Computed values

one Ir atom on unsupported monolayer 1H-MoS2 with a 21.8° tilt boundary of pentagon-heptagon pairs, S-S bonded, TS for passing through the sheet | r2SCAN+rVV10 (remark: the spin state depends on the k-mesh; the path didn't fully converge) | atomic moment of iridium by Hirshfeld analysis: 0.12 μB | total spin magnetic moment: 3 μB
CH3(ads) on HfN(100), mixed Hf–N termination, in-plane cell area 1.03 nm² | optB88-vdW//rev-vdW-DF2 (remark: not checked against measurements) | average binding energy per adsorbate at 9.7 per nm², with negative meaning bound: -2.15 eV | average binding energy per adsorbate at 10.7 per nm², with negative meaning bound: -1.93 eV
helium–germanium neutral-atom pair in isolation, lowest electronic state found, relative to the separated-atom limit | scalar-relativistic LDA (remark: not checked against measurements) | energy relative to the separated atoms at R = 1.3 Å: 2.865 eV | energy relative to the separated atoms at R = 1.4 Å: 1.784 eV | energy relative to the separated atoms at R = 1.5 Å: 1.094 eV | energy relative to the separated atoms at R = 1.6 Å: 0.650 eV | energy relative to the separated atoms at R = 1.8 Å: 0.177 eV | energy relative to the separated atoms at R = 2 Å: -0.013 eV
CuCl2(001), reaction CuBr* + Cl* → Cu vacancy + CuClBr(g) at a top Cu atom (originally bonded to 4 Cl), 1.67 nm² cell | RPBE//r2SCAN+rVV10 (remark: not checked against measurements; a lower magnetic state may exist; its electronic state is in doubt) | ΔE_des of the etch product: 1.11 eV
α-cristobalite SiO2(101) with a surface F concentration of 4.9 × 10¹⁴ atoms/cm², etch step (*O)2SiF2 + CH3F(g) → (*O)SiF3 + *OCH3 (CH3F breaking the Si-O back bond; once the site has reacted with 1 HF), simulation cell of 1.63 nm² | transition-state theory on r2SCAN+rVV10 (remark: this method missed its lab check on barriers) | log10 of the forward rate per vacant site (s⁻¹) from the gas at a reactant partial pressure of 1 Torr and 25 °C: -37.0 | log10 of the forward rate per vacant site (s⁻¹) from the gas at a reactant partial pressure of 1 Torr and 250 °C: -20.3 | log10 of the forward rate per vacant site (s⁻¹) from the gas at a reactant partial pressure of 1 Torr and 600 °C: -11.2 | decadic logarithm of the barrier-crossing rate constant in s⁻¹ from the adsorbed state at 25 °C: -31.9 | decadic logarithm of the barrier-crossing rate constant in s⁻¹ from the adsorbed state at 250 °C: -13.5 | decadic logarithm of the barrier-crossing rate constant in s⁻¹ from the adsorbed state at 600 °C: -3.7
lead-doped ZrO2, antipolar orthorhombic phase (Pbca), 3.12% of cation sites doped, 1.56% of oxygen sites vacant as compensation, no applied stress, one SQS realization with cell contents Zr31PbO63 | r2SCAN+rVV10 (remark: not checked against measurements) | shortest lattice parameter of the pseudocubic cell: 5.026 Å | median of the three pseudocubic lattice parameters: 5.104 Å | largest of the three pseudocubic cell lengths: 5.276 Å
diamond-cubic Ge in Fd-3m, interstitial Li, charge +1 | HSE06 (partly with r2SCAN force constants) + T-matrix (remark: not checked against measurements) | ν_res for phonon scattering: 3.7 THz
hexagonal Ti2AlC in P6_3/mmc, silicon replacing titanium | r2SCAN meta-GGA | partial charge on silicon from Bader analysis: 1.51 e | magnetic moment on the Si atom: 0.0 μB | Ω_rel: -5.1 Å³ | d_min(Si-C): 1.98 Å
free-standing pristine graphene, at 2% biaxial tension | r2SCAN+rVV10 | work function: 4.44 eV
Rh(111) + 16.1 H/nm² (adsorbed on the bare surface), reaction H(g) → H(surface), surface area of 0.75 nm² per cell | r2SCAN+rVV10 (remark: this method missed its lab check; r2SCAN+rVV10's magnetism here may be an artefact) | mean ΔE_rxn from zero up to this coverage: -2.93 eV
third transition state in the aqueous cleavage of the Sn-O bond of Sn(OH)3-OZn(OH)(H2O)2 (a cluster model of an oxide of In, Ga, Zn or Sn, such as IGZO or ITO) by H3PO4, 3 further explicit waters, etchant at 1 mol/L, a path on which the metal first binds the new group; at this point: Sn-O breaks | ωB97M-V/SMD//B3LYP-D4 | Wiberg bond index (WBI) for the Sn-O bond to the departing group: 0.05 | IAO partial charge of the central Sn: 1.96 e | IAO atomic charge on the departing O atom: -0.86 e
4H-carborundum, phosphorus replacing silicon complexed with a vacant silicon site, 4H polytype, charge -1, spin 1, on the hexagonal site of Si and the quasi-cubic site of Si, about Cs symmetry, nucleus: Si with 4 C at 1.82 to 1.92 Å, 3.68 Å from the atom with the most spin | r2SCAN on HSE06 geometries | site spin magnetisation (Voronoi-cell integration): 0.000 electrons